First-principles data

According to SevenNet-0 (machine-learned potential), CoSn2 in I4/mcm has a formation energy per atom of -0.10 eV/atom.

At the DFT-LDA level, PbSrH₂O₂ClBr in P3m1, no. 156 (2/2 superlattice) shows a formation energy per atom of -1.92 eV/atom.

At the DFT (PBEsol) level, CoIr2Si2 in P-3m1 shows a formation energy per atom of -0.62 eV/atom.

At the SevenNet-0 (machine-learned potential) level, Cu₂ScLuSi₂ in P6̄m2, no. 187 (2/2 superlattice) shows a formation energy per atom of -0.66 eV/atom.

At the r2SCAN meta-GGA level, TiFe4Zn in F-43m (remark: doubtful: it includes the strain energy of another functional's geometry) shows a formation energy per atom of -0.02 eV/atom.

According to r2SCAN meta-GGA, Zn₄S₂SeTe in P4̄m2, no. 115 has a formation energy per atom of -0.80 eV/atom.

At the HSE06+D3(BJ) level, ordered Ta₀.₅Nb₀.₅S₂ in R3m, no. 160 (1/1 superlattice) shows a formation energy per atom of -1.26 eV/atom.

At the HSE06 hybrid DFT level, NiPt₂Pd₂Fe₃ in I4mm, no. 107 (1/1 superlattice) (remark: doubtful: it includes the strain energy of another functional's geometry) shows a formation energy per atom of -0.42 eV/atom.

According to r2SCAN+SOC, ordered Hf₀.₅Ti₀.₅Pd₃ in P4/mmm, no. 123 (1/1 superlattice) (remark: doubtful: it includes the strain energy of another functional's geometry) has a formation energy per atom of -0.76 eV/atom.

According to r2SCAN meta-GGA, TiNbCu4Al2 in P4/mmm (2 + 2 superlattice) has a formation energy per atom of -0.19 eV/atom.

At the HSE06 hybrid DFT level, MgSnSeTe in P6₃mc, no. 186 shows a formation energy per atom of -0.71 eV/atom.

According to r2SCAN meta-GGA, Ga₂AuAgS₄ in I4̄, no. 82 (1/1 superlattice) has a formation energy per atom of -0.55 eV/atom.

According to PBEsol+D3, CuRbC₂ in P4/mmm, no. 123 has a formation energy per atom of 0.49 eV/atom.

According to DFT (PBEsol), ZnNi₂IrHf₄ in R3̄m, no. 166 has a formation energy per atom of -0.54 eV/atom.

At the DFT (PBEsol) level, BiHfSb in Pma2, no. 28 (2/2 superlattice) shows a formation energy per atom of -0.24 eV/atom.

According to r2SCAN meta-GGA, Zr4FeCo in I422 has a formation energy per atom of -0.08 eV/atom.